Calculated properties

r2SCAN gives CrNiP in Pnma a plasma frequency of 1.73 eV, a √⟨v_F²⟩ of 3.02 ×10⁵ m/s, a figure of merit ρ0λ of 53.2 ×10⁻¹⁶ Ω m², a lowest Drude plasma frequency of 1.64 eV, a maximum plasma energy ħω_p of 1.82 eV and a product of bulk resistivity and mean free path (ρ0λ) along the optimal axis of 45.1 ×10⁻¹⁶ Ω m².
r2SCAN predicts that MgNb4Rh5 in P4/mmm has a plasma frequency of 6.08 eV, a √⟨v_F²⟩ of 5.29 ×10⁵ m/s, a figure of merit ρ0λ of 7.42 ×10⁻¹⁶ Ω m², a lowest Drude plasma frequency of 5.30 eV, a maximum plasma energy ħω_p of 6.43 eV and a product of bulk resistivity and mean free path (ρ0λ) along the optimal axis of 6.60 ×10⁻¹⁶ Ω m².
r2SCAN predicts that Sc2MnGeSi in C2/m has a plasma frequency of 1.27 eV, a √⟨v_F²⟩ of 1.68 ×10⁵ m/s, a figure of merit ρ0λ of 58.5 ×10⁻¹⁶ Ω m², a lowest Drude plasma frequency of 1.12 eV, a maximum plasma energy ħω_p of 1.50 eV and a product of bulk resistivity and mean free path (ρ0λ) along the optimal axis of 41.7 ×10⁻¹⁶ Ω m².
r2SCAN gives Ti2WB6 in P6/mmm a plasma frequency of 6.15 eV, a √⟨v_F²⟩ of 6.82 ×10⁵ m/s, a figure of merit ρ0λ of 9.26 ×10⁻¹⁶ Ω m², a lowest Drude plasma frequency of 6.10 eV, a maximum plasma energy ħω_p of 6.17 eV and a product of bulk resistivity and mean free path (ρ0λ) along the optimal axis of 9.11 ×10⁻¹⁶ Ω m².
r2SCAN gives Ti4Pd5Al in Pmmm a plasma frequency of 3.62 eV, a √⟨v_F²⟩ of 3.40 ×10⁵ m/s, a figure of merit ρ0λ of 14.0 ×10⁻¹⁶ Ω m², a lowest Drude plasma frequency of 2.03 eV, a maximum plasma energy ħω_p of 4.42 eV and a product of bulk resistivity and mean free path (ρ0λ) along the optimal axis of 9.95 ×10⁻¹⁶ Ω m².
r2SCAN gives Ca3Mg2Ag3 in P6_3/mcm a plasma frequency of 3.95 eV, a √⟨v_F²⟩ of 5.09 ×10⁵ m/s, a figure of merit ρ0λ of 17.9 ×10⁻¹⁶ Ω m², a lowest Drude plasma frequency of 3.79 eV, a maximum plasma energy ħω_p of 4.02 eV and a product of bulk resistivity and mean free path (ρ0λ) along the optimal axis of 17.7 ×10⁻¹⁶ Ω m².
r2SCAN gives Sc4AlC2Bi in P-6m2 a plasma frequency of 4.22 eV, a √⟨v_F²⟩ of 5.93 ×10⁵ m/s, a figure of merit ρ0λ of 21.1 ×10⁻¹⁶ Ω m², a lowest Drude plasma frequency of 0.55 eV, a maximum plasma energy ħω_p of 5.15 eV and a product of bulk resistivity and mean free path (ρ0λ) along the optimal axis of 14.3 ×10⁻¹⁶ Ω m².
r2SCAN predicts that In3Ga12Al in P4/mmm has a plasma frequency of 8.08 eV, a √⟨v_F²⟩ of 11.4 ×10⁵ m/s, a figure of merit ρ0λ of 9.16 ×10⁻¹⁶ Ω m², a lowest Drude plasma frequency of 5.64 eV, a maximum plasma energy ħω_p of 9.05 eV and a product of bulk resistivity and mean free path (ρ0λ) along the optimal axis of 7.44 ×10⁻¹⁶ Ω m².
r2SCAN predicts that RhAgIn2 in P4/mmm has a plasma frequency of 5.73 eV, a √⟨v_F²⟩ of 6.55 ×10⁵ m/s, a figure of merit ρ0λ of 11.9 ×10⁻¹⁶ Ω m², a lowest Drude plasma frequency of 5.30 eV, a maximum plasma energy ħω_p of 6.51 eV and a product of bulk resistivity and mean free path (ρ0λ) along the optimal axis of 9.73 ×10⁻¹⁶ Ω m².
r2SCAN gives MnGa2 in P4/mmm a plasma frequency of 4.04 eV, a √⟨v_F²⟩ of 4.52 ×10⁵ m/s, a figure of merit ρ0λ of 14.4 ×10⁻¹⁶ Ω m², a lowest Drude plasma frequency of 3.95 eV, a maximum plasma energy ħω_p of 4.09 eV and a product of bulk resistivity and mean free path (ρ0λ) along the optimal axis of 14.2 ×10⁻¹⁶ Ω m².
r2SCAN predicts that Ca2Pt2Sb in C2/c has a plasma frequency of 2.98 eV, a √⟨v_F²⟩ of 4.43 ×10⁵ m/s, a figure of merit ρ0λ of 26.3 ×10⁻¹⁶ Ω m², a lowest Drude plasma frequency of 1.86 eV, a maximum plasma energy ħω_p of 4.08 eV and a product of bulk resistivity and mean free path (ρ0λ) along the optimal axis of 15.1 ×10⁻¹⁶ Ω m².
r2SCAN predicts that MoZn5Al8 in I-4m2 has a plasma frequency of 3.97 eV, a √⟨v_F²⟩ of 5.41 ×10⁵ m/s, a figure of merit ρ0λ of 19.2 ×10⁻¹⁶ Ω m², a lowest Drude plasma frequency of 3.46 eV, a maximum plasma energy ħω_p of 4.20 eV and a product of bulk resistivity and mean free path (ρ0λ) along the optimal axis of 17.2 ×10⁻¹⁶ Ω m².